Simulation summary

Compound	Space group	Case	Functional	Remark	Result
α-calcium difluoride	-	defect pair of an O dopant on a F site and a Na dopant on a Ca site	r²SCAN	-	(-2/-1) defect level above the top of the valence band 4.10 eV
SrMg2As2	P-3m1	Li on Sr's site	DD-RSH-CAM	-	acceptor ionization energy (-1/0) 0.05 eV; (-1/0) defect level below the bottom of the conduction band 2.09 eV
HgCuAgGeS4	I-4	Sr dopant on an Ag site	DD-RSH-CAM	-	(0/+1) defect level above the top of the valence band 1.34 eV; donor ionization energy (0/+1) 0.00 eV
La3ONS2	C2/m	P dopant on a S site, Wyckoff position 4i (0.37, 0, 0.52)	DD-RSH-CAM	-	(+2/+3) defect level above the top of the valence band 0.52 eV; (+2/+3) defect level below the bottom of the conduction band 2.90 eV; (+1/+2) defect level above the top of the valence band 0.78 eV; (+1/+2) defect level below the bottom of the conduction band 2.64 eV; (-1/+1) defect level above the top of the valence band 1.59 eV; (-1/+1) defect level below the bottom of the conduction band 1.83 eV
o-hafnium(IV) oxide	Pca21	defect pair of interstitial H and an O vacancy	r²SCAN	-	(-3/-1) defect level above the top of the valence band 4.68 eV
zinc telluride (ZnTe)	F-43m	defect pair of interstitial H and a Zn vacancy	HSE	v_Zn–H_i(-3) is lower with its parts further apart	(-3/-1) defect level above the top of the valence band 2.21 eV; (-3/-1) defect level below the bottom of the conduction band 0.03 eV
AlLiK2H6	R-3m	Li on the K site, Wyckoff 6c, x = 0, y = 0, z = 0.29	HSE	-	(0/+2) defect level above the top of the valence band 1.22 eV; (0/+2) defect level below the bottom of the conduction band 2.46 eV
Ga3ScN4	Cm	Ho dopant on a Sc site	HSE	4f levels left out	(0/+1) defect level above the top of the valence band 0.14 eV; donor ionization energy (0/+1) 3.25 eV
β-stannous sulfide	Cmcm	Cl dopant on a S site	HSE	By its imaginary polar vibration the perfect crystal would distort at 0 K, and these numbers are for the undistorted form	(0/+1) defect level above the top of the valence band 0.57 eV; donor ionization energy (0/+1) 0.00 eV
SrSb2F12	P-1	F self-interstitial	r2SCAN+rVV10 with HSE06 band edges	-	acceptor ionization energy (-1/0) 4.08 eV; (-1/0) defect level below the bottom of the conduction band 3.16 eV
Ba7ZrB6O18	R-3	Zr on the Ba site, Wyckoff position 3a (0, 0, 0)	DD-RSH-CAM	further charges may be stable	(+1/+2) defect level above the top of the valence band 6.21 eV; (+1/+2) defect level below the bottom of the conduction band 1.62 eV; (0/+1) defect level above the top of the valence band 7.12 eV; donor ionization energy (0/+1) 0.71 eV
barium hexafluorostannate (BaSnF6)	R-3	Ni dopant on a Sn site	DD-RSH-CAM	-	(0/+1) defect level above the top of the valence band 2.84 eV; donor ionization energy (0/+1) 8.96 eV; acceptor ionization energy (-1/0) 4.25 eV; (-1/0) defect level below the bottom of the conduction band 7.55 eV; (-2/-1) defect level above the top of the valence band 5.99 eV; (-2/-1) defect level below the bottom of the conduction band 5.80 eV
BaYAgSe3	Cmcm	Ag on Ba's site	r2SCAN+rVV10 with HSE06 band edges	-	acceptor ionization energy (-1/0) 0.03 eV; (-1/0) defect level below the bottom of the conduction band 2.04 eV
Ga2MgSiN4	I-42m	Ga vacancy	HSE	-	(-3/-2) defect level above the top of the valence band 2.70 eV; (-3/-2) defect level below the bottom of the conduction band 1.49 eV
ZnAlAsSe	R3m	C on As's site	HSE	-	acceptor ionization energy (-1/0) 0.08 eV; (-1/0) defect level below the bottom of the conduction band 2.34 eV
orthorhombic stannous selenide	Pnma	interstitial H	r2SCAN+rVV10 with HSE06 band edges	-	(-1/+1) defect level above the top of the valence band 0.73 eV; (-1/+1) defect level below the bottom of the conduction band 0.31 eV
monoclinic zirconium(IV) oxide	-	interstitial Fe	HSE	-	(+3/+4) defect level above the top of the valence band 0.27 eV; (+3/+4) defect level below the bottom of the conduction band 4.98 eV; (+2/+3) defect level above the top of the valence band 2.08 eV; (+2/+3) defect level below the bottom of the conduction band 3.18 eV; (+1/+2) defect level above the top of the valence band 3.18 eV; (+1/+2) defect level below the bottom of the conduction band 2.08 eV
KBiS2	R-3m	Bi on S's site	r2SCAN+rVV10 with HSE06 band edges	further charges may be stable	(+1/+3) defect level above the top of the valence band 0.89 eV; (+1/+3) defect level below the bottom of the conduction band 1.25 eV; (0/+1) defect level above the top of the valence band 0.95 eV; donor ionization energy (0/+1) 1.19 eV; acceptor ionization energy (-1/0) 1.04 eV; (-1/0) defect level below the bottom of the conduction band 1.10 eV
ScCoSm2O6	P21/c	interstitial H	r2SCAN with HSE06 band edges	4f levels left out	(0/+1) defect level above the top of the valence band 3.01 eV; donor ionization energy (0/+1) 1.29 eV
Cu3Tb3Sb4	I-43d	Mg dopant on a Cu site	HSE	further charges may be stable; 4f levels left out	(0/+1) defect level above the top of the valence band 0.58 eV; donor ionization energy (0/+1) 0.00 eV
chalcopyrite silver aluminum ditelluride	-	Al on the Te site	DD-RSH-CAM	further charges may be stable	(+1/+3) defect level above the top of the valence band 0.05 eV; (+1/+3) defect level below the bottom of the conduction band 2.44 eV; (0/+1) defect level above the top of the valence band 0.77 eV; donor ionization energy (0/+1) 1.72 eV; acceptor ionization energy (-1/0) 1.12 eV; (-1/0) defect level below the bottom of the conduction band 1.37 eV
Sr2Bi2O7	Imma	Bi on Sr's site, site 4a at 0 0 0	DD-RSH-CAM	further charges may be stable	(+1/+2) defect level above the top of the valence band 1.41 eV; (+1/+2) defect level below the bottom of the conduction band 1.24 eV; (0/+1) defect level above the top of the valence band 2.64 eV; donor ionization energy (0/+1) 0.01 eV
Li3AlF6	Pna21	Be on Al's site	r2SCAN with HSE06 band edges	further charges may be stable	acceptor ionization energy (-1/0) 3.98 eV; (-1/0) defect level below the bottom of the conduction band 6.72 eV
SrZnF4	I41/a	interstitial H	HSE	-	(-1/+1) defect level above the top of the valence band 5.49 eV; (-1/+1) defect level below the bottom of the conduction band 2.11 eV
Cu2CdGeTe3S	Cm	Sb on Ge's site	HSE	-	(0/+1) defect level above the top of the valence band 0.59 eV; donor ionization energy (0/+1) 0.16 eV
beta-AgVO3	Cm	C on O's site, site 2a at 0.43 0 0.85	r2SCAN with HSE06 band edges	-	(-2/-1) defect level above the top of the valence band 2.37 eV; (-2/-1) defect level below the bottom of the conduction band 0.48 eV
barium metaantimonate (BaSb2O6)	P-31m	O vacancy	r2SCAN with HSE06 band edges	-	(-2/-1) defect level above the top of the valence band 4.68 eV; (-2/-1) defect level below the bottom of the conduction band 0.14 eV
quartz-type germanium(IV) oxide	-	defect pair of a N dopant on an O site and a Hf dopant on a Ge site	PBE0	the host may rearrange around Hf_Ge–N_O(+2)	(+1/+2) defect level above the top of the valence band 2.06 eV
Hf2N2S	P-3m1	Hf vacancy	r2SCAN with HSE06 band edges	-	(-4/-3) defect level above the top of the valence band 0.82 eV; (-4/-3) defect level below the bottom of the conduction band 0.94 eV
2H-aluminium nitride	-	defect pair of a Sc dopant on an Al site and a Ca dopant on an Al site	HSE	-	(0/+1) defect level above the top of the valence band 0.47 eV; donor ionization energy (0/+1) 5.13 eV; acceptor ionization energy (-1/0) 1.01 eV; (-1/0) defect level below the bottom of the conduction band 4.59 eV
monoclinic dysprosium sesquioxide	-	Dy self-interstitial	r2SCAN with HSE06 band edges	further charges may be stable; 4f levels left out	(+2/+3) defect level above the top of the valence band 4.56 eV; (+2/+3) defect level below the bottom of the conduction band 1.00 eV; (+1/+2) defect level above the top of the valence band 4.85 eV; (+1/+2) defect level below the bottom of the conduction band 0.71 eV
Rb3Tl2I5	C2/m	O on I's site, site 2c at 0 0 0.5	HSE	further charges may be stable	(-1/+1) defect level above the top of the valence band 1.09 eV; (-1/+1) defect level below the bottom of the conduction band 2.72 eV